Simulation summary

HfZr2C3, (10-10) film, about 11 Å thick ({211} on the underlying cubic axes), with B for the outermost C by HSE06 → density of states N(E) averaged over approximately EF ± 0.2 eV 0.150 states/eV per atom
HgAsP [P3m1], (11-20) surface, 10.5 Å film by LDA → density of states N(E) averaged over approximately EF ± 0.2 eV 0.157 states/eV per atom
Ti2Rh3 [I4/mmm, No. 139] by rev-vdW-DF2 → density of states N(E) averaged over approximately EF ± 0.2 eV 0.708 states/eV per atom
Rh4InSn6 [I-42m], (001) surface, 4.8 Å film by WC → density of states N(E) averaged over approximately EF ± 0.2 eV 0.518 states/eV per atom
SrLaCu2As2 [P-3m1], (11-20) surface, 6.2 Å film by PBEsol → density of states N(E) averaged over approximately EF ± 0.2 eV 0.488 states/eV per atom
Ir2In5, slab cut parallel to the (001) plane, ~11 Å thick, outermost In replaced by Zn by r2SCAN → density of states N(E) averaged over approximately EF ± 0.2 eV 0.317 states/eV per atom
V2GaC [R-3m, No. 166], (11-20) face, slab thickness = 7.3 Å by BLYP → density of states N(E) averaged over approximately EF ± 0.2 eV 0.719 states/eV per atom
MoCoP [Pnma, No. 62], (100) face, slab thickness = 5.7 Å by HSE06 → density of states N(E) averaged over approximately EF ± 0.2 eV 0.494 states/eV per atom
B2 zirconium cobalt [Pm-3m, No. 221], (110) face, slab thickness = 11.1 Å by MVS (remark: not the ground state) → density of states N(E) averaged over approximately EF ± 0.2 eV 0.635 states/eV per atom, spin polarization ratio near the Fermi energy 28.15 %, highest spin magnetic moment among all atomic sites 1.467 μ_B
MnAl6Si2 [P-62m, No. 189], (10-10) face, slab thickness = 11.8 Å by BEEF-vdW (remark: doubtful) → density of states N(E) averaged over approximately EF ± 0.2 eV 0.456 states/eV per atom
Sn2Si3C2Ge3 [I-4m2, No. 119], (100) face, slab thickness = 5.6 Å by PBEsol → density of states N(E) averaged over approximately EF ± 0.2 eV 0.480 states/eV per atom
Fe2TlS2 [I4/mmm, No. 139] by r2SCAN → density of states N(E) averaged over approximately EF ± 0.2 eV 0.314 states/eV per atom
Cr2Rh3Pt4 [C2/m, No. 12], (001) face, slab thickness = 15.3 Å by vdW-DF-cx (remark: not the ground state) → density of states N(E) averaged over approximately EF ± 0.2 eV 1.479 states/eV per atom, spin polarization ratio near the Fermi energy 23.03 %, highest spin magnetic moment among all atomic sites 2.470 μ_B
MgMnAu2 [Fm-3m, No. 225], (110) face, slab thickness = 6.8 Å by HSE06 → density of states N(E) averaged over approximately EF ± 0.2 eV 0.335 states/eV per atom, highest spin magnetic moment among all atomic sites 4.617 μ_B
NbV2 [P63/mmc, No. 194], (10-10) face, slab thickness = 13.1 Å by HSE06 → density of states N(E) averaged over approximately EF ± 0.2 eV 0.602 states/eV per atom
TaVB4 [P6/mmm, No. 191] by HSE12s → density of states N(E) averaged over approximately EF ± 0.2 eV 0.303 states/eV per atom